Simulation summary

At the DFT-r2SCAN level, the (2 1 1) orthorhombic Mg₃Pt₁₇Ga₄ surface (space group Pmmm) shows a surface energy of 1.76 J/m².

At the DFT-HSE06 level, trigonal YIr₂O₆ (space group P3̄1m) (remark: the magnetic order is undecided) shows a net magnetic moment of 0.00 μB per atom.

At the DFT-r2SCAN level, Ca3Al2Sn2SiO12 (space group I41/acd) (no spin) shows a density of 4.44 g/cm³ and a cohesive energy of 5.87 eV/atom.

According to DFT-HSE06, rhombohedral SrHf(BO₃)₂ (space group R3̄) has a static dielectric constant of 10.7.